DFT results

Cs5PmO4 (#59) by r2SCAN+rVV10 => mean electron effective mass 0.51 electron masses
LiLa2CuO2S2 (P-4m2) by r2SCAN => hole mass (in the ab plane) 0.96 m_e, hole mass (along c) 6.1 m_e
SrCu2OSe (Cmcm) by r2SCAN => sunlight absorbed by an opaque piece 71 %, daylight through a 10 nm film 52 %, width of hyperbolic range 0.00 eV, mean interband ε2 from 800 to 2500 nm 3.5
Tl2CaFe3F12 (#12) by r2SCAN+U => calculated band gap 0.8 eV